Computed values

[SevenNet-l3i5 (machine-learned potential)] K2TaSbO6 (P4/mmm): formation energy per atom = -2.10 eV atom⁻¹